At the HISS level, a single N-for-O substitution in an amorphous InGaZnO<sub>4</sub> model obtained by cooling at 3 K ps⁻¹ (O site originally coordinated by two Ga at 1.84 and 1.86 Å and one In at 2.20 Å) (remark: a learned potential made the glass; not checked against measurements, and a related check on crystals missed; a single hole may be bound too weakly; one site in one model; includes a lasting rearrangement of the glass) shows a transition level ε(+1/0) measured down from the CBM of 1.97 eV and a transition level ε(+1/0) measured from the VBM of 1.69 eV.